First-principles data

compound  symmetry  method  remark  result
lutetium oxychloride (LuOCl)  R-3m  r²SCAN+rVV10 shifted to the HSE06 gap  -  refractive index perpendicular to the c axis at 589 nm 1.92; refractive index along the c axis at 589 nm 1.90
Mg8Rh2Ir  C2/m  r²SCAN  metallic, and in good metals electrons carry most of the heat  B/G 2.25; P-wave velocity VP 4.87 km/s; transverse acoustic velocity 2.57 km/s; average speed of sound 2.88 km/s; ΘD 332 K; minimal lattice thermal conductivity (k_min) 0.84 W/m·K
Pt4 Rh1 Y1  Cmmm  r²SCAN  -  cell volume per atom 17.7 A^3/atom
MgMo2O2(PO4)2  P1  r²SCAN+U  -  shortest P–O bond length 1.50 angstrom; shortest Mo–O bond length 1.79 angstrom; shortest Mg–O bond length 1.96 angstrom
C12H32N2O20P4Sn6  P-1  r²SCAN+rVV10  -  calculated derivative of the smallest direct gap with respect to ln V 3.58 eV; hydrostatic bulk modulus 23.1 GPa
H6 K2 Pd1  Fm-3m  r²SCAN  -  mean Bader effective charge QB of K 0.83 e; mean Bader effective charge QB of Pd 0.17 e; mean Bader effective charge QB of H -0.31 e
Cr1 Na2 S6 Ti2  C2/m  r²SCAN  -  electron effective mass along a direction 5° from [100] 0.53 m0; effective electron mass in the b direction 1.4 m0; electron effective mass in a direction tilted 5 degrees from the perpendicular to the ab plane 2.6 m0
Mn1 P2 Ti6  P-62m  r²SCAN  -  reflectivity (450 nm) 48 %; reflectivity (550 nm) 54 %; reflectivity (633 nm) 59 %; reflectivity (650 nm) 60 %
C5H8O7P2S2  C2/c  r²SCAN+rVV10  -  effective mass of electrons 11.00 m0
Cr1 Li2 S4 Zr1  P2/m  r²SCAN  -  shortest Cr–S bond length 2.46 angstrom; shortest Zr–S bond length 2.54 angstrom; shortest Li–S bond length 2.58 angstrom
Ce2 N4 Ta1 U1  P2/m  r²SCAN  -  shortest Ta–N bond length 2.18 angstrom; shortest U–N bond length 2.32 angstrom; shortest Ce–N bond length 2.49 angstrom
Fe1 Ge3 Ti4  I4/mcm  r²SCAN  -  first-neighbor distance r(Fe–Fe) 2.49 angstrom; first-neighbor distance r(Ge–Ge) 2.49 angstrom; shortest Fe–Ge bond length 2.51 angstrom; shortest Ti–Ge bond length 2.64 angstrom